1. calcium vanadium oxide CaV<sub>4</sub>O<sub>8</sub> (Cm), (001) face, O-terminated, with O and V beneath and, on the other side, O-terminated, with V, O, O and Ca beneath: r2SCAN meta-GGA mean specific surface energy 1.08 J m⁻², average of the principal surface stresses (mean of both faces, tension positive) 1.9 N/m
2. ordered GaAs<sub>0.875</sub>P<sub>0.125</sub> (F-43m), O replacing As (O<sub>As</sub>), at (0, 0, 0), Wyckoff 4a: r²SCAN with HSE06 band edges (remark: further charges may be stable) zero-phonon transition energy for hole capture by the q = 0 defect 0.82 eV, lattice reorganization energy λ (h⁺ capture, initial q = 0) 0.09 eV, peak photon energy emitted if hole capture by the 0 charge state is radiative 0.73 eV, full width at half maximum of the emission band at 300 K for hole capture at charge 0 0.16 eV
3. ceria (CeO2) (Fm-3m), neutral O vacancy, O-rich: r2SCAN meta-GGA defect formation energy 3.2 eV
4. mercury beryllium selenide HgBeSe<sub>2</sub> (I-42d), antisite Se on the Hg sublattice (Se<sub>Hg</sub>): r²SCAN with HSE06 band edges (remark: further charges may be stable) number of singly occupied orbitals in the +2 charge state 0.00, number of singly occupied orbitals in the +1 charge state 1, number of singly occupied orbitals in the 0 charge state 0.00, number of singly occupied orbitals in the -2 charge state 0.00
5. NaAu<sub>2</sub>PSe<sub>4</sub> (I222): HSE06 hybrid DFT computed band gap of the monolayer 2.81 eV
6. intermetallic Cu<sub>2</sub>Al<sub>3</sub>(10-10) slab (P-3m1), terminated by half a plane of Al, with CuAl beneath: r2SCAN meta-GGA surface energy σ 1.2 J m⁻²
7. RuAsSe (P2<sub>1</sub>), S replacing Se (S<sub>Se</sub>), Wyckoff 2a (0.16, 0.37, 0.57), at the chemical potential limit that most favors the defect: r²SCAN with HSE06 band edges formation energy with the Fermi level at midgap 0.02 eV
8. Sb2F13 (P-1), (012) surface, ending in F over F and F: r²SCAN+rVV10 (remark: The work function lies outside the usual range, so it may be wrong) workfunction 10.2 eV
9. Na14Mg2Te9 (P-3), N on Te's site, site 6g at 0.05 0.69 0.66, in the growth that favours it most: r²SCAN+rVV10 with HSE06 band edges formation energy with the Fermi level at midgap 4.32 eV
10. ordered Hf<sub>0.5</sub>Zr<sub>0.5</sub>O<sub>2</sub> (Pc), W-La pair (W<sub>Hf</sub>–La<sub>Zr</sub>), modeled as an ordered alloy: PBE0 double donor level (1+/2+) above E<sub>v</sub> 0.80 eV, donor level (0/1+) above E<sub>v</sub> 3.57 eV, acceptor level (1-/0) above E<sub>v</sub> 4.13 eV, double acceptor level (2-/1-) above E<sub>v</sub> 5.29 eV, triple acceptor level (3-/2-) above E<sub>v</sub> 5.35 eV
11. HgGa4P4Se (R3m), O on P's site, site 3a at 0 0 0.05, in the growth that favours it most: r²SCAN with HSE06 band edges ΔE<sub>f</sub>(q = +1) with the Fermi energy at the VBM 1.93 eV, ΔE<sub>f</sub>(q = -1) with the Fermi energy at the VBM 3.26 eV
12. Ca<sub>3</sub>SiO (Imma), Cl replacing O (Cl<sub>O</sub>): HSE06 hybrid DFT donor level (0/1+) above E<sub>v</sub> 0.59 eV, donor level (0/1+) below E<sub>c</sub> 0.00 eV